interfacial diffusion of Ag along the N-terminated Cu(111)–TiN(111) coincidence boundary, 4:3 lattice match, 30° rotation, strains of -2.4% and -2.4% in TiN / r2SCAN (remark: this method missed its lab check; an idealized interface) / energy of the substitutional Ag above the most stable state of Ag there: 0.00 eV / energy of the pair of substitutional Ag and a vacancy on Cu sites above the most stable state of Ag there: 0.12 eV
zinc blende gallium(III) arsenide [F-43m], As vacancy defect complexed with Se at the As position, N↑ − N↓ equivalent to 0 μB at q = 0 and 1 μB at q = -1 / HSE06 (remark: one charge is never the lowest (negative U); the same atoms are lower as another defect; it has rearranged away from the named sites; such values missed their lab check) / relaxation energy (charge 0, from the geometry of charge -1): 0.58 eV / relaxation energy (charge -1, from the geometry of charge 0): 0.72 eV
otherwise clean AlAs(110), reaction AsH2C(CH3)3(g) + CH3* → AsHC(CH3)3* + CH4(g) (exchange with a surface group; the molecule's H atom bonds to the surface group's C atom, and the rest of the molecule stays on the surface) at a surface Al atom, a neighbouring As bears H, 1.36 nm² cell / ωB97M-V//r2SCAN+rVV10 (remark: not checked against measurements) / adsorption energy before reaction (negative if bound): -1.34 eV / reaction energy (from the separated reactants to the separated products): -0.72 eV / reaction energy (from the separated reactants to the separated products, at the best site found): -0.68 eV / reaction energy (from the separated reactants to the adsorbed products, before desorption): -1.03 eV / desorption energy of the gaseous product: 0.31 eV
Al2Sc [Fd-3m], free-standing 1.09 nm thick (111) film, 9 atomic layers, both faces Al-terminated and cut 1.64 Å above the next Sc layer, 300 K, current along [1-21] / r2SCAN (remark: not checked against measurements) / ballistic conductance per width: 7.60 G₀/nm / ballistic conductance per cross-sectional area: 0.540 ×10¹⁵ S/m² / ratio to the bulk's ballistic conductance per area: 0.986 / ratio to the bulk's conductivity (at the same constant relaxation time): 0.963
the aqueous cleavage of the Y-O bond of Y(OH)F(H2O)-OY(OH)2(H2O) (a cluster model of Y2O3) by F⁻, 3 further explicit waters, etchant at 1 mol/L, a path on which the metal first binds the new group / ωB97M-V/C-PCM//B3LYP-D4 (remark: this method missed its lab check; includes the metal's uptake of water; the metal may hold too few waters; forms with a further bridge, which can be much lower, were left out) / Gibbs energy of the reactant complex relative to the separated reactants (25 °C): -121.3 kJ/mol / Gibbs energy of the first transition state relative to the separated reactants (Y-F forms, 25 °C): -98.3 kJ/mol / Gibbs energy of the product complex relative to the separated reactants (25 °C): -105.6 kJ/mol
amorphous In-Ga-Zn oxide (In:Ga:Zn = 1:4:1), O atom (neighbours Ga at 1.88 Å (which has 5 O), Zn at 1.95 Å (4 O), Zn at 2.00 Å (4 O), In at 2.42 Å (6 O)), defect-free, quenched sample 3, 1 eV broadening, energy scale calibrated to ZnO's measured peak / r2SCAN with a full core hole (remark: such values missed their lab check; a learned potential made the glass) / onset of the O K-edge absorption (where the cross-section reaches 0.25 Mb): 532.03 eV / centroid of the O K-edge absorption (over 528 to 548 eV): 538.85 eV / peak energy of the O K-edge absorption (1st of 3 peaks): 534.8 eV / peak energy of the O K-edge absorption (2nd of 3 peaks): 541.6 eV / peak energy of the O K-edge absorption (3rd of 3 peaks): 543.6 eV
hydroxylated α-cristobalite SiO<sub>2</sub>(101) (single silanols, 4.9 OH/nm²), band of the Si-O stretch of O bonded to Hf and Si (mixed with the O-C stretch of CH2 bonded to C and O; one mode per cell) at the reacting site after the step O-H* + Hf(OEt)4 → O-Hf(OEt)3* + EtOH, supercell cross-section 1.6 nm² / rev-vdW-DF2 (remark: the product may have lower forms) / mean length of the stretching bonds: 1.605 Å
dissociation step Al(CH<sub>3</sub>)<sub>3</sub>(a) → Al(CH<sub>3</sub>)<sub>2</sub>(a) + CH<sub>3</sub>(a) on the Al-terminated Al<sub>3</sub>Ti(110) slab with extra Al preadsorbed at an areal density of 17.1 nm⁻², cell cross-section 1.4 nm^2 / harmonic transition-state theory on r2SCAN+rVV10//rev-vdW-DF2 (remark: the same calculation in rev-vdW-DF2 missed its lab check on clean surfaces' barriers; the surface itself rearranges) / log10 of the forward rate constant in s⁻¹ (200 °C): 10.2 / log10 of the forward rate constant in s⁻¹ (300 °C): 10.8 / log10 of the forward rate constant in s⁻¹ (400 °C): 11.1 / log10 of the backward rate constant in s⁻¹ (300 °C, per site at unit coverages): 8.1 / log10 of the reaction probability per collision from the gas (300 °C): -1.2
wurtzite AlN [P63mc], Zr on Al's site next to a vacancy of Al, charge -1, spin 1/2, about C1 symmetry, nucleus: Al with 4 N at 1.87 to 1.90 Å, 1.87 Å from the atom with the most spin / r2SCAN on HSE06 geometries (remark: the sign means little, as η is near 1) / quadrupole coupling eQVzz/h of ²⁷Al: 3.68 MHz
wurtzite Zn<sub>0.67</sub>Mg<sub>0.33</sub>O alloyed with Sr at 16.7% of the cation sites, zero stress, one Zn<sub>24</sub>Mg<sub>16</sub>Sr<sub>8</sub>O<sub>48</sub> SQS supercell, coherent switching path through the planar layered-hexagonal structure / LDA (remark: the same calculation in r2SCAN+rVV10 missed its lab check; real films switch at far lower fields) / intrinsic coercive field from the path's steepest slope (forward): 11.5 MV/cm / intrinsic coercive field from the path's steepest slope (backward): 12.8 MV/cm
tungsten disilicide [I4/mmm], vacancy-assisted Cd migration, substitutional on the Si site, paired with a Si vacancy, chemical potentials limited by the elemental phases or spontaneous vacancy formation, competing compounds neglected / RPBE on r2SCAN geometries (remark: the same calculation in r2SCAN missed its lab check; may not be converged with the cell's size; diffusion in real samples may be far faster) / activation energy of diffusion with equilibrium vacancies (W-rich): 2.12 eV / activation energy of diffusion with equilibrium vacancies (Si-rich): 2.58 eV
a-In–Ga–Zn–O with cation ratio In:Ga:Zn = 5:1:6, Zn atom (bonded to 4 O; 3.32 Å from the defect) (the lower in coupling of 2 such) at an O vacancy holding one H (charge -1; as H on metal; the missing O was bonded to 2 In and 1 Ga; nearest metals Ga at 1.6 Å, In at 1.7 Å, In at 2.4 Å, Zn at 3.3 Å and Zn at 3.7 Å) / HSE06 on r2SCAN geometries (remark: such values missed their lab check; a learned potential made the glass; it may ionize in a larger cell; metals trap two of the electrons, and in HSE06 such forms are almost never as stable as charge +1) / quadrupole coupling C_Q of ⁶⁷Zn: 23.5 MHz
Al<sub>3</sub>InP<sub>4</sub> [P-43m], Nb at the Al position, atomically ordered alloy / DD-RSH-CAM / distance from the Nb atom to its nearest neighbour, P (charge -1): 2.48 Å / displacement of the Nb atom from the lattice site (charge -1): 0.01 Å
arsenic selenide [C2/m], Cd at the As position, at the 4i position with 6 Se nearest neighbours at 2.68 Å on average / r2SCAN+rVV10 with HSE06 band edges + a hydrogenic model with r2SCAN's band mass (remark: this method missed its lab check) / transition level above valence band (0/-1): 0.00 eV / transition level below conduction band (0/-1): 1.06 eV
4H-silicon carbide, Sc at the Si position, 4H polytype, charge 0, spin 1/2, on the quasi-cubic site of Si, about Cs symmetry, nucleus: C with 3 Si at 1.83 to 1.84 Å and 1 Sc at 2.11 Å, 3.57 Å from the atom with the most spin, mean of 2 alike / r2SCAN on HSE06 geometries (remark: in a test radical the isotropic part was over 25% off the all-electron value) / isotropic ¹³C hyperfine coupling a: 4.53 MHz / axial ¹³C hyperfine coupling b (A∥ = a + 2b): 4.75 MHz
RhSi [Pnma], Mo migration by the vacancy mechanism, on Rh's site, paired with a vacancy of Rh, axes b < a < c / PBEsol on r2SCAN geometries (remark: not checked against measurements) / solute-vacancy binding energy (positive if they attract): 0.21 eV